Computed values

PBEsol against the same structure gives Ir$_{2}$TcW (Pmm2, No. 25) (compare: structure) a PBEsol energy relative to the lower-energy structure in its trial report of 24 meV atom⁻¹. PBEsol against the same structure predicts that Na3PO4 (Pmn21) (compare: structure) has a PBEsol energy relative to the lower-energy structure in its trial report of 3 meV atom⁻¹. PBEsol against the same structure predicts that Sn$_{2}$Rh (I4/mcm, No. 140) (compare: structure) has a PBEsol energy relative to the lower-energy structure in its trial report of -12 meV atom⁻¹. PBEsol against the same structure gives KTl2 (Fd-3m) (compare: structure) a PBEsol energy relative to the lower-energy structure in its trial report of 38 meV atom⁻¹. PBEsol against the same structure predicts that InMg$_{3}$ (Fm-3m, No. 225) (compare: structure) has a PBEsol energy relative to the lower-energy structure in its trial report of 47 meV atom⁻¹. PBEsol against the same structure predicts that LaIrP (I41md) (compare: structure) has a PBEsol energy relative to the lower-energy structure in its trial report of 27 meV atom⁻¹. PBEsol against the same structure gives Cu$_{4}$CaP$_{2}$ (R-3m, No. 166) (compare: structure) a PBEsol energy relative to the lower-energy structure in its trial report of 47 meV atom⁻¹. PBEsol against the same structure predicts that Rh$_{2}$CaP$_{2}$ (I4/mmm, No. 139) (compare: structure) has a PBEsol energy relative to the lower-energy structure in its trial report of -13 meV atom⁻¹.